{"compound": "NH2-covered Al/Rh-terminated RhAl(110)", "system": "periodic surface cell of 1.01 square nanometres", "method": "rev-vdW-DF2", "work function Φ at 1.0 nm⁻² [eV]": 4.63, "layer-averaged Bader charge of the adsorbates at a surface density of 1.0 nm⁻² [e]": -0.63, "work function Φ at 4.0 nm⁻² [eV]": 3.85, "layer-averaged Bader charge of the adsorbates at a surface density of 4.0 nm⁻² [e]": -0.66, "work function Φ at 5.9 nm⁻² [eV]": 3.31, "layer-averaged Bader charge of the adsorbates at a surface density of 5.9 nm⁻² [e]": -0.66}
{"compound": "AlCl-covered Al/Co-terminated CoAl(110)", "system": "periodic surface cell of 0.91 square nanometres", "method": "rev-vdW-DF2", "remark": "lies above a mixture of thinner and denser layers in rev-vdW-DF2", "work function Φ at 2.2 nm⁻² [eV]": 5.62, "layer-averaged Bader charge of the adsorbates at a surface density of 2.2 nm⁻² [e]": 0.73, "work function Φ at 3.3 nm⁻² [eV]": 5.80, "layer-averaged Bader charge of the adsorbates at a surface density of 3.3 nm⁻² [e]": 0.74, "work function Φ at 4.4 nm⁻² [eV]": 5.86, "layer-averaged Bader charge of the adsorbates at a surface density of 4.4 nm⁻² [e]": 0.83}
{"compound": "CN-covered Si-terminated PtSi(011) (cell axes b < a < c)", "system": "periodic surface cell of 1.58 square nanometres", "method": "rev-vdW-DF2", "remark": "the surface itself rearranges; at best metastable in rev-vdW-DF2; a forced packing, past saturation; may be far too high, as forms that rebuild the surface were set aside", "work function Φ at 11.4 nm⁻² [eV]": 9.06, "layer-averaged Bader charge of the adsorbates at a surface density of 11.4 nm⁻² [e]": -0.58}
{"compound": "surface-bound Al(CH3) on the (111) facet of platinum", "system": "periodic surface cell of 1.29 square nanometres", "method": "rev-vdW-DF2", "work function Φ at 6.2 nm⁻² [eV]": 4.41, "layer-averaged Bader charge of the adsorbates at a surface density of 6.2 nm⁻² [e]": 1.39, "work function Φ at 7.8 nm⁻² [eV]": 4.51, "layer-averaged Bader charge of the adsorbates at a surface density of 7.8 nm⁻² [e]": 1.40, "work function Φ at 8.6 nm⁻² [eV]": 4.51, "layer-averaged Bader charge of the adsorbates at a surface density of 8.6 nm⁻² [e]": 1.41}
{"compound": "metallic rhodium", "space_group": "Fm-3m, cubic", "system": "self-supporting film (orientation (110), thickness 0.67 nm), slab of 5 atomic layers, ordered H adlayer (9.8 atoms/nm²) on the top surface", "method": "r2SCAN", "remark": "this method missed its lab check on elements' work functions; magnetic here, unlike the bulk, perhaps spuriously", "mean work function φ (upper and lower surfaces) [eV]": 4.58}
{"compound": "Ag(100) + 12.0 Br/nm² (adsorbed on the bare surface)", "system": "in-plane supercell area: 1.33 nm2", "method": "rev-vdW-DF2//r2SCAN+rVV10", "remark": "a rebuilt layer, which a real surface needn't reach; r2SCAN+rVV10 missed its lab check on level shifts", "Φ [eV]": 5.63, "work function shift with respect to the unmodified surface [eV]": 1.10}
{"compound": "one Bi atom on free-standing graphene with a divacancy whose 4 rim atoms are replaced by N and O in turn", "system": "where it lands, in a periodic sheet of 70 atoms", "method": "r2SCAN+rVV10", "E_vac − E_F on the atom's side [eV]": 3.68}
{"compound": "nitrogen adatom layer on (010)-oriented ScSi with Sc/Si surface termination (axes chosen so that c < a < b)", "system": "periodic surface cell of 1.16 square nanometres", "method": "rev-vdW-DF2", "remark": "the surface itself rearranges", "work function Φ at 14.6 nm⁻² [eV]": 3.63, "layer-averaged Bader charge of the adsorbates at a surface density of 14.6 nm⁻² [e]": -2.08, "work function Φ at 15.5 nm⁻² [eV]": 3.26, "layer-averaged Bader charge of the adsorbates at a surface density of 15.5 nm⁻² [e]": -2.07}
{"compound": "Ir(111) + 15.7 N/nm² (adsorbed on the bare surface)", "system": "in-plane supercell area: 0.76 nm2", "method": "r2SCAN+rVV10", "remark": "a rebuilt layer, which a real surface needn't reach; this method missed its lab check on level shifts", "Φ [eV]": 5.95, "work function shift with respect to the unmodified surface [eV]": 0.30}
{"compound": "layer of adsorbed CH3 on aluminum-terminated Al3Ti (110)", "system": "periodic surface cell of 1.4 square nanometres", "method": "rev-vdW-DF2", "remark": "at best metastable in rev-vdW-DF2", "work function Φ at 7.1 nm⁻² [eV]": 4.74, "work function Φ at 8.6 nm⁻² [eV]": 4.63, "layer-averaged Bader charge of the adsorbates at a surface density of 8.6 nm⁻² [e]": -0.69, "work function Φ at 10.0 nm⁻² [eV]": 4.58, "layer-averaged Bader charge of the adsorbates at a surface density of 10.0 nm⁻² [e]": -0.70}
{"compound": "bare Cu(111) surface", "system": "full inhibitor layer of phenol (bound by phenol → C6H5O* + ½ H2), 1.48 nm² supercell, coverage of 4.7 molecules/nm²", "method": "r2SCAN+rVV10", "remark": "the full layer is bonded otherwise than a lone molecule", "Φ [eV]": 4.02}
{"compound": "adlayer of chd on Ru/Si-terminated CsCl-type RuSi(110)", "system": "1.7 nm² cell, chd: 1,3-cyclohexadiene", "method": "rev-vdW-DF2", "remark": "a forced packing, past saturation", "work function Φ at 2.9 nm⁻² [eV]": 3.55, "layer-averaged Bader charge of the adsorbates at a surface density of 2.9 nm⁻² [e]": -0.16}
{"compound": "Mo(100) + 5.1 F/nm² (adsorbed on the bare surface)", "system": "in-plane supercell area: 0.79 nm2", "method": "r2SCAN+rVV10", "remark": "r2SCAN+rVV10's magnetism here may be an artefact; this method missed its lab check on level shifts", "Φ [eV]": 4.69, "work function shift with respect to the unmodified surface [eV]": 0.54}
{"compound": "pseudomorphic Ag overlayer on Ir(110)", "system": "3 ML", "method": "r2SCAN+rVV10", "Φ [eV]": 4.23, "minimum first-layer–substrate Ir distance [Å]": 2.83, "Bader charge q per atom, first atomic layer [e]": 0.08, "magnitude of the Hirshfeld spin moment per top-layer atom [Bohr magnetons]": 0.00, "d-band center of the top layer relative to the Fermi level [eV]": -4.35}
{"compound": "an adlayer of atomic H on Si-terminated C49-TiSi2(021) (axes a < c < b)", "system": "1.36 nm² cell", "method": "rev-vdW-DF2", "remark": "the surface itself rearranges", "work function Φ at 22.1 nm⁻² [eV]": 4.56, "layer-averaged Bader charge of the adsorbates at a surface density of 22.1 nm⁻² [e]": -0.59, "work function Φ at 23.6 nm⁻² [eV]": 4.64, "layer-averaged Bader charge of the adsorbates at a surface density of 23.6 nm⁻² [e]": -0.60}
{"compound": "AlIr", "space_group": "Pm-3m, cubic", "system": "self-supporting film (orientation (110), thickness 0.21 nm), 1 ML thick", "method": "RPBE on rescaled r2SCAN geometries", "remark": "this method missed its lab check on elements' work functions", "work function Φ [eV]": 5.15}